| formula | system | theory | remark | binding energy Eb of the germanium 3d5/2 level with respect to the vacuum level of the surface without adsorbates (calibrated to one measured line) [eV] | ΔEB(Ge 3d5/2) relative to the substrate line [eV] |
|---|---|---|---|---|---|
| Ge(100)-2×1 surface saturated with H–Ge–Ge–OH dimers, all oriented the same way within a row | surface Ge atom (bonded to 2 O and 3 Ge; 1.6 Å below the adsorbate-free surface's top heavy atom) beside reacted InMe3 (split into C2H6In (on O) and CH3 (on Ge)), adsorbed at an areal density of 0.78/nm² | PBEsol ΔSCF on r2SCAN+rVV10 geometries | its lab check passed, but had no case like this; a 3p hole stands in for the 3d one; other products may be lower | 34.55 | 0.68 |
| H-terminated Si0.5Ge0.5(100)-(2×1) (one H per dimer atom) | surface Ge atom (bonded to H and 2 Ge, and to Al of the adsorbate; 0.3 Å above the adsorbate-free surface's top heavy atom) beside reacted Al(NMe2)3 (inserted into a surface Ge-Si bond), adsorbed at an areal density of 0.82/nm² | HSE06 ΔSCF on r2SCAN+rVV10 geometries | its lab check passed, but had no case like this; one random arrangement of the alloy; a 3p hole stands in for the 3d one; other products may be lower | 33.48 | -0.20 |